Formula  Case  Functional  Remark  net areal density of Mo atoms added per cycle at 100 °C [atoms/nm²]  net areal density of Mo atoms added per cycle at 200 °C [atoms/nm²]  net areal density of Mo atoms added per cycle at 300 °C [atoms/nm²]  net areal density of Mo atoms added per cycle at 400 °C [atoms/nm²]
molybdenum deposition on a Mo(110) substrate by thermal ALD with sequential CpMo(NO)(CO)2 and CH3OH exposures  doses: 10 Pa for 2 s then 100 Pa for 10 s, with 5 s purges  a mean-field microkinetic model on RPBE//rev-vdW-DF2 (worse than guessing on published processes)  this model missed its lab check; the model has no sink for the precursor's carbon, so any that stays limits growth; no growth of Mo, with solid C favoured; that may be false, as this functional puts deposition too far uphill  0.00  0.00  0.00  0.00